First-principles data

Calculations on a Ga atom (bonded to 4 O at 1.83 to 1.92 Å) in a-In-Ga-O (cation ratio In:Ga = 3:1) (quenched structure 6, no defects) with r2SCAN (remark: such values missed their lab check; a learned potential made the glass) yield a ⁷¹Ga QCC (C_Q) of 15.5 MHz and an asymmetry parameter of the nuclear quadrupole interaction of 0.56.
Calculations on the post-reaction complex for the gas-phase ligand metathesis TaF5 + Ga(CH3)3 → Ta(CH3)F4 + Ga(CH3)2F (2S+1 = 1) with ωB97M-V//ωB97X-D3(BJ) (remark: not checked against measurements) yield a H − H(separated reactants) at 298 K of -99.4 kJ/mol.
With HSE06 on r²SCAN geometries, we obtain for a Ga atom (bonded to 5 O; 2.83 Å from the defect) at interstitial H (charge +1; as a hydroxyl; nearest metals Zn at 2.5 Å, Ga at 2.6 Å, In at 2.6 Å, Ga at 2.8 Å and Ga at 2.8 Å) in amorphous phase of In-Ga-Zn-O with 1:4:1 cation stoichiometry (remark: such values missed their lab check; a learned potential made the glass; includes a lasting rearrangement of the glass) a ⁷¹Ga QCC (C_Q) of -17.5 MHz.
With rev-vdW-DF2, we obtain for the TS for inward diffusion of F at Si-terminated NiSi2(111) (most weakly held atom of an adsorbed F layer, 9.8 atoms per nm² (5 per cell), remainder left on the surface, between the shallow (≤ 2.58 Å) and deeper (2.58–5.16 Å) minima, both lowest-energy sites) (remark: a whole plane shifted sideways, so it may depend on the slab's size) a greatest distance moved by a host atom under the combined influence of the cell's F atoms of 1.09 Å and a host-lattice strain energy per cell due to all F atoms of 3.47 eV.
With TASK on r²SCAN geometries, we obtain for GaAlAs2 (P-4m2) with Te on 6.25% of the As sites (1.4×10²¹ cm⁻³) (ordered alloy, periodic array of neutral dopants, at the undoped r2SCAN lattice, no spin-orbit coupling) (remark: the same calculation in HSE06 missed its lab check; the sampled k-points may miss some valleys) an electron optical effective mass (undoped host, same electron concentration, jellium background) of 0.377 m_0 and a bare plasma frequency ω_p of the dopant-free host with equally many electrons in jellium of 2.24 eV.
With r²SCAN+rVV10, we obtain for the band of the antisymmetric C-H stretch of CH3 bonded to N (mixed with the C-H stretch of CH3 bonded to Si; the lower in wavenumber of 2 such; 2 modes per cell) at the reacting site after the step SiMe3(NMe2) → SiMe3* + NMe2* on clean β-Ga2O3(010) slab (A_cell = 1.4 nm²) (remark: such values missed their lab check in r2SCAN+rVV10; the product may have lower forms) a harmonic vibrational frequency (intensity-weighted average) of 3064 cm^-1, a Morse-corrected vibrational frequency of 2934 cm^-1 and a harmonic wavenumber with deuterium substituted for hydrogen of 2268 cm^-1.
Calculations on MoO2Br2* → MoOBr2* + O* on Mo(321) precovered with 16.2 B/nm² (lateral cell area: 1.11 nm²) with harmonic transition-state theory on optB88-vdW//rev-vdW-DF2 (remark: the same calculation in rev-vdW-DF2 missed its lab check on clean surfaces' barriers; it may split as it lands; the barrier may be too high, as the path starts above the reactants' lowest state; the surface itself rearranges; the layer rearranges into a higher form than its reference, and a lower one may exist; the search may have missed a lower arrangement of the layer; a lower path, on which other bonds change too, may exist; may be too fast, as any rise to the separated fragments isn't counted; further bonds break past the saddle) yield a log10 of the forward rate constant in s⁻¹ at 200 °C of 3.2, a log10 of the forward rate constant in s⁻¹ at 300 °C of 5.0 and a log10 of the forward rate constant in s⁻¹ at 400 °C of 6.3.
With r²SCAN+rVV10, we obtain for the reaction H(g) → H(surface) on H adsorbed on clean ZrN(100), coverage 2.4 nm⁻² (A = 0.84 nm² per surface cell) (remark: not checked against measurements) a mean energy change of the reaction on going from zero to this coverage of -2.56 eV.